DFT results

SevenNet-0+D3(BJ) (machine-learned potential) predicts that ScAl$_2$GaO$_6$ [R3] has a bulk modulus of 209 GPa.
SevenNet-0 (machine-learned potential) predicts that Sc$_2$AlGaO$_6$ [R3] has a bulk modulus of 178 GPa.
MACE-MPA-0 (machine-learned potential) gives AlGaO3 [R3c] a bulk modulus of 219 GPa.
DFT-LDA predicts that Mg$_2$CdZn$_3$Se$_6$ [P31m] has a bulk modulus of 60 GPa.
PET-OMat-S (machine-learned potential) predicts that SiSn [Pmma] has a bulk modulus of 52 GPa.
PET-OMat-S+D3(BJ) (machine-learned potential) predicts that Cs$_3$KAg$_4$Ti$_2$Te$_8$ [Amm2] has a bulk modulus of 22 GPa.
Stillinger-Weber (force field) gives Hg4Te3Se [P-43m] a bulk modulus of 44 GPa.
MACE-MPA-0 (machine-learned potential) predicts that GaAlSb$_2$ [Cm] has a bulk modulus of 51 GPa.
DFT-LDA predicts that Zn$_2$SnGeO$_6$ [R3] has a bulk modulus of 186 GPa.
PET-OMat-S (machine-learned potential) predicts that Hf$_3$Zr$_3$N$_8$ [R$\bar{3}$m] has a bulk modulus of 200 GPa.
r²SCAN gives Ga2AsSb [Pmc21] a bulk modulus of 61 GPa.
r²SCAN gives GeSn$_2$Si$_3$N$_8$ [Pm] a bulk modulus of 185 GPa.
PET-OMat-S+D3(BJ) (machine-learned potential) predicts that LaLu$_3$N$_4$ [Pm$\bar{3}$m] has a bulk modulus of 168 GPa.
GGA-PBE predicts that Hf$_3$TiC$_2$N$_2$ [P4mm] has a bulk modulus of 245 GPa.
GGA-PBEsol gives FeCo$_2$Si$_6$ [P$\bar{3}$m1] a bulk modulus of 193 GPa.
PET-MAD-S 1.6+D3(BJ) (machine-learned potential) predicts that SnGeSi8C10 [Pm] has a bulk modulus of 202 GPa.
r2SCAN+rVV10 predicts that selenium disulphide [C2] has a bulk modulus of 18 GPa.
PET-OMAD-S (machine-learned potential) predicts that Al$_3$GaPSb$_3$ [Amm2] has a bulk modulus of 56 GPa.
MACE-MPA-0+D3(BJ) (machine-learned potential) gives Bi$_4$Sb$_4$S$_6$Te$_5$Se [Pm] a bulk modulus of 35 GPa.
PET-OMat-S (machine-learned potential) predicts that In5Al2GaTe8 [C2] has a bulk modulus of 19 GPa.
SevenNet-l3i5 (machine-learned potential) gives Ti4Ni4Si3Ge [Pm] a bulk modulus of 165 GPa.
r²SCAN gives Cs2LiGaH4F2 [C2/m] a bulk modulus of 23 GPa.
WC gives InCu$_3$O$_2$ [R$\bar{3}$m] a bulk modulus of 66 GPa.
GGA-PBE predicts that HfTa$_2$C$_3$ [Immm] has a bulk modulus of 295 GPa.
MACE-MPA-0+D3(BJ) (machine-learned potential) predicts that SiGeCO$_2$ [C222$_1$] has a bulk modulus of 64 GPa.
GGA-PBE predicts that Ti2PBr [P-6m2] has a bulk modulus of 82 GPa.
PET-OMat-S (machine-learned potential) gives HfTi$_2$N$_3$ [C2/c] a bulk modulus of 253 GPa.
MACE-MPA-0+D3(BJ) (machine-learned potential) gives SnGe$_2$SiO$_8$ [Pm] a bulk modulus of 223 GPa.
GGA-PBE predicts that In$_5$GaP$_5$Sb [P3m1] has a bulk modulus of 55 GPa.
SevenNet-l3i5 (machine-learned potential) gives PrFe2GaSb [I4mm] (remark: doubtful: it relaxed to a cell whose proportions differ from the given one's by over 8%) a bulk modulus of 68 GPa.
EAM (force field) predicts that AlAg [P4/mmm] has a bulk modulus of 105 GPa.
GGA-PBEsol gives SrHfRu4Si4 [C2/m] a bulk modulus of 165 GPa.